At the MS-B86bl level, neutral interstitial helium (He_i) in Ag5Pb2O6 (P-31m) (39 atoms per supercell) shows an average DOS within approximately ±0.4 eV of the Fermi level of 0.097 states/eV per atom.